* tetragonal TaPrNaKO5 (space group P4/nmm): r2SCAN (remark: without LO-TO splitting) top optical phonon 825 cm-1